Simulation summary

PET-OMat-S (machine-learned potential) predicts that Sc4RhCo2Zn (space group R-3m) has a formation energy from the elements of -0.50 eV per atom.

DFT-PBEsol predicts that Zr4SnC2Sb (space group P-6m2) has a formation energy from the elements of -0.89 eV per atom.

DFT-r2SCAN gives CsBe4As3 (space group P4/mmm) a formation energy from the elements of -0.36 eV per atom.

r2SCAN+rVV10 gives Cr3Mo5 (space group Im-3m) a formation energy from the elements of 0.18 eV per atom.

DFT-HSE06 predicts that InAlTe3 (space group Pm-3m) (remark: doubtful: it includes the strain energy of another functional's geometry) has a formation energy from the elements of 0.04 eV per atom.

MACE-MPA-0 (machine-learned potential) predicts that LiNGeO (space group R-3) has a formation energy from the elements of -0.50 eV per atom.

r2SCAN+D3(BJ) predicts that C4H4N8 (space group P2_1/c) (remark: doubtful: it includes the strain energy of another functional's geometry) has a formation energy from the elements of 0.32 eV per atom.

MACE-MPA-0+D3(BJ) (machine-learned potential) gives bismuth orthogermanate (space group I4/mmm) a formation energy from the elements of -1.63 eV per atom.

DFT-PBEsol predicts that Sn2Sb2Te3S2 (space group Cm) has a formation energy from the elements of -0.19 eV per atom.

DFT-PBEsol predicts that Fe3Co3PdNi5 (space group Pmm2) has a formation energy from the elements of -0.04 eV per atom.

OFR2 predicts that Ti2Nb3CrN6 (space group P3m1) (remark: doubtful: it includes the strain energy of another functional's geometry) has a formation energy from the elements of -1.38 eV per atom.

SevenNet-l3i5 (machine-learned potential) predicts that Mn5Ge3 (space group I4/mcm) has a formation energy from the elements of -0.12 eV per atom.

DFT-HSE06 gives CsNa2AsO4 (space group I-42m) a formation energy from the elements of -1.75 eV per atom.

DFT-HSE06 gives Sc3Ti2N4 (space group R-3m) a formation energy from the elements of -1.75 eV per atom.

DFT-PBEsol predicts that MoVS2Se2 (space group P-6m2) (remark: doubtful: it includes the strain energy of another functional's geometry) has a formation energy from the elements of -0.83 eV per atom.

PET-OMat-S (machine-learned potential) predicts that Ta2HfSiC4 (space group P3m1) has a formation energy from the elements of -0.06 eV per atom.